1. In DB (neighbors: 2 As, 1 O) near the HfO$_{2}$/InAs(001) interface (In-terminated InAs), 0.2 Å from interface 1 into the InAs, whose upper (001) face is cation-terminated and abuts HfO$_{2}$: HISS (remark: one site in one model; shallow levels aren't counted) stable charge state for E$_{F}$ from E$_{V}$ to E$_{C}$ in InAs 1 e